When tetragonal Hf4ZrC5 (space group I4/m, tetragonal) is calculated with r2SCAN meta-GGA, the formation energy per atom is -1.07 eV atom⁻¹. We ran r2SCAN+rVV10 on Sr2AgBi (space group P4/mmm) and found that its formation energy per atom is -0.66 eV atom⁻¹. When rhombohedral GdInSe2 (space group R-3m, rhombohedral) is calculated with r2SCAN+rVV10, the formation energy per atom is -1.47 eV atom⁻¹. We ran r2SCAN+rVV10 on rhombohedral TlPuSe2 (space group R-3m, rhombohedral) and found that its formation energy per atom is -1.40 eV atom⁻¹. We ran r2SCAN+rVV10 on monoclinic Ca3MgBr6Cl2 (space group C2/m, monoclinic) and found that its formation energy per atom is -2.25 eV atom⁻¹. When tetragonal Mg2Rh4GaSn (space group P4/mmm, tetragonal) is calculated with r2SCAN meta-GGA, the formation energy per atom is -0.71 eV atom⁻¹. When Ba8PtN2 (space group C2/m) is calculated with r2SCAN+rVV10, the formation energy per atom is -0.48 eV atom⁻¹. We ran r2SCAN meta-GGA on monoclinic YRuAl11 (space group C2/m, monoclinic) and found that its formation energy per atom is -0.29 eV atom⁻¹. When hexagonal LaCo4Ga (space group P-6m2, hexagonal) is calculated with r2SCAN meta-GGA, the formation energy per atom is -0.07 eV atom⁻¹. We ran r2SCAN meta-GGA on orthorhombic LaMg2Ga4 (space group Immm, orthorhombic) and found that its formation energy per atom is -0.45 eV atom⁻¹. When tetragonal Pt2Cu5Au (space group I4/mmm, tetragonal) is calculated with r2SCAN meta-GGA, the formation energy per atom is -0.12 eV atom⁻¹. When triclinic KCaCo2Cl8 (space group P-1, triclinic) is calculated with r2SCAN+U+rVV10, the formation energy per atom is -1.51 eV atom⁻¹. We ran r2SCAN+U on K2Co(SO4)2·6H2O Tutton's salt and found that its formation energy per atom is -1.43 eV atom⁻¹. We ran r2SCAN meta-GGA on BaSrGeO4 (space group P21/m) and found that its formation energy per atom is -2.68 eV atom⁻¹. We ran r2SCAN meta-GGA on tetragonal Sc2Ru5B2As (space group P4/mbm, tetragonal) and found that its formation energy per atom is -0.65 eV atom⁻¹. When tetragonal TiFeIr6 (space group P4/mmm, tetragonal) is calculated with r2SCAN meta-GGA, the formation energy per atom is -0.43 eV atom⁻¹. When rhombohedral RbCoAsO4 (space group R-3, rhombohedral) is calculated with r2SCAN+U, the formation energy per atom is -1.69 eV atom⁻¹. We ran r2SCAN+rVV10 on Sn2GeSe3 (space group P3m1) and found that its formation energy per atom is -0.34 eV atom⁻¹. We ran r2SCAN meta-GGA on Y2Rh2Ge (space group C2/c) and found that its formation energy per atom is -0.94 eV atom⁻¹. We ran r2SCAN meta-GGA on cubic Fr2KEuF6 (space group Fm-3m, cubic) and found that its formation energy per atom is -3.36 eV atom⁻¹. We ran r2SCAN+U on chenite (Pb4Cu(SO4)2(OH)6) and found that its formation energy per atom is -1.39 eV atom⁻¹. We ran r2SCAN+rVV10 on orthorhombic Ag2ZnI3Br (space group Pmn21, orthorhombic) and found that its formation energy per atom is -0.49 eV atom⁻¹. We ran r2SCAN meta-GGA on cubic CoRhGa2 (space group Fm-3m, cubic) and found that its formation energy per atom is -0.45 eV atom⁻¹. When orthorhombic LaRuB2 (space group Cmcm, orthorhombic) is calculated with r2SCAN meta-GGA, the formation energy per atom is -0.46 eV atom⁻¹.